compound; space group; theory; remark; result
Cr₂C (dichromium carbide); P-31m; DFT-r2SCAN; only rough, in a semimetal; E_p,mid/E_p,max of the three principal plasma energies 1
NiTeO₄; P2₁/c; Boltzmann equation in r2SCAN+U; without scattering by spins; "ratio of κ_ph along the most conductive direction to that along the least conductive (300 K, Boltzmann equation, r²SCAN+U) 1.63; r2SCAN+U BTE phonon thermal conductivity κ_ph in the direction of poorest heat conduction at 300 K 15.82 W/m·K; κ_l,avg at T = 300 K from r²SCAN+U 19.5 W/m·K"
Nb₃AuZn; P2₁3; DFT-r2SCAN; -; cell volume per atom 17 Å3/atom
pyrite-type iridium(IV) oxide; -; DFT-r2SCAN; -; bulk modulus 321 GPa
WAs₂ (tungsten diarsenide); C2/m; DFT-r2SCAN; -; E_f -0.1 eV atom⁻¹
ZrSnTe₄; Cmc2₁; r2SCAN+rVV10; -; cell volume per atom 32 Å3/atom
NbO (niobium(II) oxide); Pm-3m; DFT-r2SCAN; -; "√⟨v_F²⟩ 6.18 10⁵ m/s; plasma frequency along the a axis 5.25 eV; unscreened plasma frequency along b 5.25 eV; plasma frequency ω_p along c 5.25 eV"
Tl₂MgSnTe₄; I-42m; phonons at Γ and the response to a field (r2SCAN+rVV10); -; "ε_static as supplied to AMSET 27.0; effective polar-mode energy E_po 9 meV"